## alpha-titanium silicocarbide, dilute solid solution of aluminum
r2SCAN meta-GGA results
heat of solution of Al on C's site: 4.76 eV
heat of solution of Al on C's site at saturation: 5.09 eV
change of volume by one atom of Al on C's site: 12.8 Å³

## TiTaC₂ (P4/mmm), dilute solid solution of aluminum
r2SCAN meta-GGA results
heat of solution of Al on C's site: 4.43 eV
heat of solution of Al on C's site at saturation: 4.74 eV
change of volume by one atom of Al on C's site: 11.1 Å³